Computed values

AgMnF4 (P21/c) was studied in r²SCAN+U, where its avg. Bader charge (Ag) equals 0.86 e, its avg. Bader charge (Mn) equals 2.03 e and its avg. Bader charge (F) equals -0.72 e. Within r²SCAN+rVV10, NaTl2SrBr5 (Cmc21, No. 36) is found to have an avg. Bader charge (Na) of 0.86 e, an avg. Bader charge (Tl) of 0.70 e, an avg. Bader charge (Sr) of 1.58 e and an avg. Bader charge (Br) of -0.77 e. AgAlSnS4 (Imma) was studied in r2SCAN meta-GGA, where its avg. Bader charge (Ag) equals 0.45 e, its avg. Bader charge (Al) equals 2.35 e, its avg. Bader charge (Sn) equals 1.70 e and its avg. Bader charge (S) equals -1.12 e. NiIr2Ga3 (P-3m1) was studied in r2SCAN meta-GGA, where its avg. Bader charge (Ni) equals -0.05 e, its avg. Bader charge (Ir) equals -1.09 e and its avg. Bader charge (Ga) equals 0.74 e. Ga2S3 (P21/c, No. 14) was studied in r2SCAN meta-GGA, where its avg. Bader charge (Ga) equals 1.32 e and its avg. Bader charge (S) equals -0.88 e. Ca2Rh4ZnSb3 (P-4m2, No. 115) was studied in r2SCAN meta-GGA, where its avg. Bader charge (Ca) equals 1.44 e, its avg. Bader charge (Rh) equals -0.82 e, its avg. Bader charge (Zn) equals 0.28 e and its avg. Bader charge (Sb) equals 0.04 e. Within r²SCAN+rVV10, Al2Si4O10(O2) (P-1) is found to have an avg. Bader charge (Al) of 2.61 e, an avg. Bader charge (Si) of 3.35 e and an avg. Bader charge (O) of -1.55 e. Cr5S4 (I4/m) was studied in r2SCAN meta-GGA, where its avg. Bader charge (Cr) equals 0.97 e and its avg. Bader charge (S) equals -1.21 e.